Computed values

With GGA-PBE, we obtain for the (001) surface of CrB-type VB (space group Cmcm) (7.4 Å film) a N(E) within ~0.2 eV of EF of 0.431 states/eV per atom. Calculations on cubic Ba2 O6 Ti1 Zr1 (space group No. 225) with DFT-LDA (remark: doubtful: it includes the strain energy of another functional's geometry) yield a ΔEf of -3.59 eV per atom. With GGA-PBEsol, we obtain for a 2D slab of Ge4 S2 Se1 Te1 (remark: doubtful) an ionization potential of 4.32 eV. With GGA-PBEsol, we obtain for ScInN2 (space group P4/mmm) an effective mass of electrons of 0.12 m_0. Calculations on cubic Ga1 O6 Sr2 V1 (space group No. 225) with GGA-PBEsol yield a lattice parameter a of 7.683 Å. With GGA-PBEsol, we obtain for a (11-20) slab of trigonal Bi2 Mg2 Sr1 (space group No. 164) (7.2 Å film) an electron affinity of 3.72 eV. With GGA-PBE, we obtain for orthorhombic Ge1 Pt2 Si1 (space group No. 31) a N(E) within ~0.2 eV of EF of 0.235 states/eV per atom. Calculations on a neutral Bi vacancy in GeBiSbTe4 (space group R3m) (28-atom cell) with rev-vdW-DF2 yield a mean outward relaxation of the nearest neighbours around the defect of -0.040 Å and a maximum host-atom displacement of 0.271 Å. With SevenNet-0 (machine-learned potential), we obtain for tetragonal C1 Ca1 O2 Sc2 (space group No. 139) (remark: without LO-TO splitting) a top zone-centre optical mode of 640 cm⁻¹. Calculations on a sheet of Ta3Cl8 with r2SCAN meta-GGA yield a work function φ of 4.18 eV. Calculations on Sn on the Ta site in rhombohedral Li2 Nb1 O6 Ta1 (space group No. 148) (1 in 4) with vdW-DF-C09 (remark: doubtful: it includes the strain energy of another functional's geometry) yield a substitution energy of 7.31 eV. Calculations on IrIn2 (space group Fddd) with GGA-PBE yield a lattice parameter a of 5.412 Å, a lattice parameter b of 9.945 Å, a lattice parameter c of 18.31 Å, a ρ of 11.37 g/cm³, a ⟨dNN⟩ of 2.765 Å and a smallest interatomic separation of 2.732 Å.